[r²SCAN+rVV10] RaAuBi (I41md): energy of formation = -0.79 eV per atom
[r2SCAN meta-GGA] NaCuNb2S4 (R-3m): energy of formation = -1.18 eV per atom
[r²SCAN+rVV10] CuInSeS (I212121): energy of formation = -0.58 eV per atom
[r²SCAN+D4] ScOI (C2/m): energy of formation = -2.84 eV per atom